Simulation summary

Task: estimate the BSE on r2SCAN result for cubic nitrosyl hexafluorophosphate in P2_13, no. 198.
Answer: oxygen K-edge XANES linear dichroic signal 0.00 Mb and BSE core-exciton binding energy of the first O K-edge peak 8.6 eV

Q: What does BSE on r2SCAN give for AlNOF4 in P21?
A: The oxygen K-edge XANES linear dichroic signal is 14.05 Mb and the BSE core-exciton binding energy of the first O K-edge peak is 6.9 eV.

Task: estimate the BSE on r2SCAN result for RuCO3 in R-3c.
Answer: oxygen K-edge XANES linear dichroic signal 2.03 Mb and BSE core-exciton binding energy of the first O K-edge peak 0.5 eV

Q: What does BSE on r2SCAN give for triclinic CaP3NOF18 in P1, no. 1?
A: The oxygen K-edge XANES linear dichroic signal is 15.63 Mb and the BSE core-exciton binding energy of the first O K-edge peak is 8.4 eV.

Task: estimate the BSE on r2SCAN result for monoclinic Ca2(O2)F2 in C2/m, no. 12.
Answer: oxygen K-edge XANES linear dichroic signal 15.85 Mb and BSE core-exciton binding energy of the first O K-edge peak 4.9 eV

Q: What does BSE on r2SCAN give for monoclinic (NO)F·4HF in Cc, no. 9?
A: The oxygen K-edge XANES linear dichroic signal is 15.10 Mb and the BSE core-exciton binding energy of the first O K-edge peak is 7.9 eV.

Q: What does BSE on r2SCAN give for triclinic Hf7ZrO16 (hafnium zirconium oxide) in P1, no. 1?
A: The oxygen K-edge XANES linear dichroic signal is 2.73 Mb and the BSE core-exciton binding energy of the first O K-edge peak is 0.6 eV.

Q: What does BSE on r2SCAN give for triclinic NbNOF6 in P-1, no. 2?
A: The oxygen K-edge XANES linear dichroic signal is 15.14 Mb and the BSE core-exciton binding energy of the first O K-edge peak is 7.4 eV.

Q: What does BSE on r2SCAN give for monoclinic ditantalum pentoxide in C2, no. 5?
A: The oxygen K-edge XANES linear dichroic signal is 1.69 Mb and the BSE core-exciton binding energy of the first O K-edge peak is 0.6 eV.

Task: estimate the BSE on r2SCAN result for COS in R3m.
Answer: oxygen K-edge XANES linear dichroic signal 9.00 Mb and BSE core-exciton binding energy of the first O K-edge peak 5.4 eV

Q: What does BSE on r2SCAN give for (OF2)(SF6) in P1?
A: The oxygen K-edge XANES linear dichroic signal is 24.47 Mb and the BSE core-exciton binding energy of the first O K-edge peak is 9.8 eV.

Q: What does BSE on r2SCAN give for trigonal RbHfNOF6 in P3m1, no. 156?
A: The oxygen K-edge XANES linear dichroic signal is 13.83 Mb and the BSE core-exciton binding energy of the first O K-edge peak is 7.0 eV.